First-principles data

| Formula | Symmetry | Theory | Absorption cross section per particle volume (C$_{abs}$/V) for a small sphere immersed in water, 400 to 700 nm [μm²/μm³] | Absorption cross section per particle volume (C$_{abs}$/V) for a small sphere immersed in water, 700 to 1350 nm [μm²/μm³] |
|---|---|---|---|---|
| ScRh$_{2}$Ga$_{3}$ | Cmcm, No. 63 | DFT (r2SCAN) | 17 | 5.2 |
| cubic Eu3PbN | #221 | r²SCAN+rVV10 | 13 | 4.8 |
| Sc$_{3}$Cu | Immm, No. 71 | DFT (r2SCAN) | 22 | 7.7 |
| AgZr$_{6}$N$_{4}$ | Cmcm, No. 63 | DFT (r2SCAN) | 21 | 5.1 |
| La$_{2}$Zn$_{3}$Ga$_{5}$ | P$\bar{4}$m2, No. 115 | DFT (r2SCAN) | 12 | 4.0 |
| Y3Ir4Sn4 | Immm | DFT (r2SCAN) | 17 | 7.3 |
| Ni2PtCu | Cmmm | DFT (r2SCAN) | 17 | 3.5 |
| Sr$_{2}$Au$_{6}$AlSi | R$\bar{3}$m, No. 166 | DFT (r2SCAN) | 26 | 5.2 |
| Ba$_{2}$CuS$_{3}$ | Immm, No. 71 | r²SCAN+rVV10 | 5.8 | 11 |
| Ca$_{2}$In$_{3}$ | Fdd2, No. 43 | DFT (r2SCAN) | 19 | 3.9 |
| EuMn$_{2}$O$_{5}$ | Pbam, No. 55 | r²SCAN+U | 6.7 | 1.6 |
| Gd$_{2}$In | P6$_{3}$/mmc, No. 194 | DFT (r2SCAN) | 18 | 6.0 |
| Ca3Mg4Au4 | Immm | DFT (r2SCAN) | 26 | 3.3 |
| TiRhPtAl | I$\bar{4}$m2, No. 119 | DFT (r2SCAN) | 8.8 | 4.3 |
| CaRh$_{4}$In | F$\bar{4}$3m, No. 216 | DFT (r2SCAN) | 15 | 3.4 |
| Nb$_{2}$RuPt$_{6}$ | C2/m, No. 12 | DFT (r2SCAN) | 8.4 | 3.0 |